Simulation summary

[DD-PBE0 on HSE06 geometries] elemental silicon, B substitutional paired with Mn in an interstitial position (B_Si–Mn_i), charge +1, spin 5/2, about C3v symmetry, nucleus: Mn with 1 B at 2.21 Å and 9 Si at 2.48 to 2.82 Å, part of the defect and with the most spin (remark: transition-metal guests' couplings missed their lab check; the orbital term is left out, and may be large): isotropic hyperfine constant a of ⁵⁵Mn = -76.5 MHz, A_aniso(⁵⁵Mn) (A∥ = A_iso + 2A_aniso) = -1.15 MHz